[DD-PBE0 on HSE06 geometries] α-alumina, O_i-La_Al pair, charge +1, spin 1/2, about C1 symmetry, nucleus: O with 1 O at 1.32 Å, 1 Al at 1.78 Å and 1 La at 2.56 Å, part of the defect and with the most spin: isotropic ¹⁷O hyperfine constant A_iso = -46.8 MHz, anisotropic part b of the ¹⁷O hyperfine interaction (A∥ = a_iso + 2b) = -97.5 MHz, quadrupolar coupling constant χ of oxygen-17 = 15.4 MHz, Voronoi atomic spin population ρ = 0.529 electrons
[DD-PBE0 on HSE06 geometries] ordered Hf0.5Zr0.5O2 in Pc, F_O-F_O pair, polar orthorhombic phase, Hf and Zr in alternate (001) planes, charge -1, spin 1/2, on the O site with 1 Hf and 2 Zr at a mean 2.11 Å and the O site with 1 Hf and 2 Zr at a mean 2.11 Å, about C1 symmetry, nucleus: O with 2 Hf at 2.04 to 2.07 Å and 2 Zr at 2.18 to 2.83 Å, 2.18 Å from the atom with the most spin (remark: this charge is never the stable one): isotropic ¹⁷O hyperfine constant A_iso = -6.32 MHz, anisotropic part b of the ¹⁷O hyperfine interaction (A∥ = a_iso + 2b) = -5.73 MHz, quadrupolar coupling constant χ of oxygen-17 = 1.68 MHz, Voronoi atomic spin population ρ = 0.070 electrons